Simulation summary

Calculations on V_N defect in the interface region of Si$_{3}$N$_{4}$ on GaN(1$\bar{1}$00) (0.5 Å into the GaN from interface 2, at a site bonded to 3 Ga + 1 Si) with HSE06 (remark: one site in one model; this method missed its lab check; includes rebonding) yield an E$_{T}$,vert(+1→0) − E$_{V}$(GaN) of 3.42 eV, a structural relaxation energy after vertical charging, q = +1 to q = 0 of 1.01 eV, an E$_{T}$,vert(0→+1) − E$_{V}$(GaN) of 1.48 eV, a structural relaxation energy after vertical charging, q = 0 to q = +1 of 0.93 eV and a total mass-weighted displacement, +1/0 of 4.7 amu^½ Å.

With HSE06, we obtain for a Ga-site vacancy close to the SiO$_{2}$/GaN(1$\bar{1}$00) interface (3.4 Å into the GaN from interface 2, at a site bonded to 4 N) (remark: one site in one model; this method missed its lab check) an E$_{T}$,vert(-2→-3) − E$_{V}$(GaN) of 3.41 eV, a structural relaxation energy after vertical charging, q = -2 to q = -3 of 0.86 eV, an E$_{T}$,vert(-3→-2) − E$_{V}$(GaN) of 1.90 eV, a structural relaxation energy after vertical charging, q = -3 to q = -2 of 0.65 eV and a total mass-weighted displacement, -2/-3 of 2.2 amu^½ Å.

Calculations on a near-interface O_i at the GaN(0001)/Al$_{2}$SiO$_{5}$ interface (5.4 Å into the GaN from interface 2, the N face, (000-1), of GaN against Al2SiO5, bonded to 4 Ga at charge +2, bonded to 3 Ga at charge -2) with HSE06 (remark: one site in one model; a metastable level; this method missed its lab check; includes rebonding) yield an E$_{T}$,vert(-1→-2) − E$_{V}$(GaN) of 3.91 eV, a structural relaxation energy after vertical charging, q = -1 to q = -2 of 1.77 eV, an E$_{T}$,vert(-2→-1) − E$_{V}$(GaN) of 0.99 eV, a structural relaxation energy after vertical charging, q = -2 to q = -1 of 1.15 eV and a total mass-weighted displacement, -1/-2 of 6.2 amu^½ Å.